{"formula": "CaV4O6", "sg": "Cmcm", "xc": "HSE06 hybrid DFT", "computed smallest valence-to-conduction band separation at the same k-point [eV]": 0.59}
{"formula": "Y4Al2O9", "sg": "P21/c", "xc": "PBE0", "computed smallest valence-to-conduction band separation at the same k-point [eV]": 6.82, "computed SOC-corrected band gap [eV]": 6.77, "volumetric mass density [g cm⁻³]": 4.53, "E_compound − E_competing phases [meV per atom]": 13, "experiment": "density = 4.497 g/cm³ (ceramic, 99.5% dense, spark plasma sintered at 1800 C, Archimedes)"}
{"formula": "rock-salt SnTe", "xc": "HSE06 hybrid DFT", "computed smallest valence-to-conduction band separation at the same k-point [eV]": 0.17, "computed SOC-corrected band gap [eV]": 0.07, "experiment": "band gap = 0.18 eV (NaCl type, at L), band gap = 0.3 eV (rock-salt, 0 K, direct)"}
{"formula": "LaAlGe2O7", "sg": "P21/c", "xc": "HSE06 hybrid DFT", "computed smallest valence-to-conduction band separation at the same k-point [eV]": 5.66}
{"formula": "PbHfS3", "sg": "Pnma", "xc": "r2SCAN+rVV10", "computed smallest valence-to-conduction band separation at the same k-point [eV]": 1.59}
{"formula": "Ag4CdSi2S7", "sg": "Cc", "xc": "HSE06 hybrid DFT", "computed smallest valence-to-conduction band separation at the same k-point [eV]": 2.66, "computed SOC-corrected band gap [eV]": 2.36, "volumetric mass density [g cm⁻³]": 4.42, "E_compound − E_competing phases [meV per atom]": 4}
{"formula": "BiO(NO3)", "sg": "Aem2", "xc": "HSE06 hybrid DFT", "computed smallest valence-to-conduction band separation at the same k-point [eV]": 4.42}
{"formula": "Ga3SiCN3", "sg": "Pmn21", "xc": "HSE06 hybrid DFT", "computed smallest valence-to-conduction band separation at the same k-point [eV]": 3.45}